Computed values

When hexagonal tin molybdenum sulfide SnMo₃₁S₆₄ in #187 is calculated with r2SCAN+rVV10, the formation energy per atom is -0.94 eV per atom.
When tetragonal lithium magnesium aluminum selenide LiMg₂AlSe₄ in #121 is calculated with hybrid DFT (HSE06), the formation energy per atom is -1.32 eV per atom.
When Co3NiSi8 in Pm-3m is calculated with DFT (r2SCAN), the formation energy per atom is -0.42 eV per atom.
We ran DFT-PBEsol on tetragonal Ni₂Be intermetallic in #139 and found that its formation energy per atom is -0.32 eV per atom.
We ran DFT (r2SCAN) on monoclinic niobium sulfide Nb₂S in #12 and found that its formation energy per atom is -0.78 eV per atom.
We ran r2SCAN+rVV10 on chalcopyrite ZnSnSb₂ (no spin) and found that its formation energy per atom is -0.08 eV per atom.
When ZrTi3N4 in Pm-3m is calculated with DFT (r2SCAN), the formation energy per atom is -1.87 eV per atom.
When BaNb2O6 in Pmc21 is calculated with r2SCANh, the formation energy per atom is -3.11 eV per atom.
When tetragonal titanium tantalum oxide Ti₂TaO₆ in #136 is calculated with DFT (r2SCAN), the formation energy per atom is -3.22 eV per atom.
We ran r2SCAN+rVV10 on tetragonal tantalum selenide TaSe₄ in #124 and found that its formation energy per atom is -0.57 eV per atom.
We ran DFT (r2SCAN) on V3Mo3Ge2 in R32 and found that its formation energy per atom is -0.36 eV per atom.
We ran DFT (r2SCAN) on triclinic strontium zirconium nitride Sr₄ZrN₄ in #2 and found that its formation energy per atom is -1.13 eV per atom.